r2SCAN+rVV10 predicts that a C atom (bonded to 3 H and C; one of 2 alike) of intact adsorbed ZnEt2 on clean c-TaN(100) with a distorted structure (at a coverage of 0.65/nm²) (remark: the thin slab distorts; the surface is metastable, as it has a lower form) has a shortest bond length C-H of 1.09 Å, a longest bond length C-H of 1.10 Å, a bond length C-C of 1.53 Å and a height above the adsorbate-free surface's top heavy atom of 2.6 Å.
r2SCAN+rVV10 predicts that a C atom (in C3H9Si; bonded to 3 H and Si; one of 3 alike) of reacted SiMe3Cl (split into C3H9Si (on O) and Cl (on Al)) on hydroxylated α-Al2O3(0001), with 5.1 terminal OH and 5.1 bridging OH per nm² (coverage 0.73 per nm²) (remark: other products may be lower) has a shortest bond length C-H of 1.09 Å, a longest bond length C-H of 1.10 Å, a bond length C-Si of 1.86 Å and a height above the adsorbate-free surface's top heavy atom of 2.4 Å.
r2SCAN+rVV10 gives a C atom (bonded to 2 H, C and Ru, and to W of the surface) of intact adsorbed RuCpEt(CO)2 on bare W(110) (coverage 0.88 per nm²) a shortest bond length C-H of 1.09 Å, a longest bond length C-H of 1.18 Å, a bond length C-C of 1.52 Å, a bond length C-Ru of 2.14 Å, a bond length C-W (to the surface) of 2.47 Å and a height above the adsorbate-free surface's top heavy atom of 2.7 Å.
r2SCAN+rVV10 gives a C atom (in C10H30N5Ta; bonded to 3 H and N; one of 10 alike) of reacted Ta(NMe2)5 (split into C8H24N4Ta (on Hf and O) and C2H6N (on Hf)) on bare monoclinic-phase HfO$_{2}$ (001) substrate (at a coverage of 0.95/nm²) (remark: the surface is metastable, as it has a lower form; includes a rearrangement of the slab; other products may be lower) a shortest bond length C-H of 1.09 Å, a longest bond length C-H of 1.10 Å, a bond length C-N of 1.45 Å and a height above the adsorbate-free surface's top heavy atom of 1.5 Å.
r2SCAN+rVV10 gives a C atom (in CH3; bonded to 3 H, and to Zn of the surface) of reacted AlMe3 (split into C2H6Al (on O) and CH3 (on Zn)) on hydroxylated wurtzite ZnO(0001), with 5.6 bridging OH per nm² (coverage 0.92 per nm²) (remark: the slab has an unscreened polarization field; other products may be lower) a shortest bond length C-H of 1.09 Å, a longest bond length C-H of 1.10 Å, a bond length C-Zn (to the surface) of 2.00 Å and a height above the adsorbate-free surface's top heavy atom of 0.9 Å.
r2SCAN+rVV10 predicts that a C atom (bonded to 3 H and N; one of 4 alike) of intact adsorbed Mo(NtBu)2(NMe2)2 on Ru(0001), with a quarter layer of O in hcp hollows (2×2) (coverage 0.57 per nm²) has a shortest bond length C-H of 1.08 Å, a longest bond length C-H of 1.10 Å, a bond length C-N of 1.47 Å and a height above the adsorbate-free surface's top heavy atom of 1.8 Å.
r2SCAN+rVV10 predicts that a C atom (bonded to 2 H, O and C; one of 4 alike) of intact adsorbed Si(OEt)4 on clean NiSi(010) surface (indexed in Pnma with b as the shortest axis) (at a coverage of 0.44/nm²) (remark: the thin slab distorts; the surface is metastable, as it has a lower form) has a shortest bond length C-H of 1.09 Å, a longest bond length C-H of 1.10 Å, a bond length C-O of 1.46 Å, a bond length C-C of 1.51 Å and a height above the adsorbate-free surface's top heavy atom of 2.9 Å.
r2SCAN+rVV10 gives a C atom (bonded to 3 H and C; one of 9 alike) of intact adsorbed Ga(tBu)3 on α-cristobalite SiO$_{2}$(101) with 4.9 Q³ silanols/nm² (at a coverage of 0.61/nm²) a shortest bond length C-H of 1.09 Å, a longest bond length C-H of 1.10 Å, a bond length C-C of 1.53 Å and a height above the adsorbate-free surface's top heavy atom of 2.8 Å.